Simulation summary

When the (110) surface plane of TiMoFe2 intermetallic in P4/mmm, no. 123 (t_film = 6.3 Å) is calculated with DFT (LDA), the density of states within about 0.2 eV of the Fermi level is 0.943 states/eV per atom, the spin polarisation near the Fermi level is 3.37 % and the largest spin moment on one atom is 1.109 μB.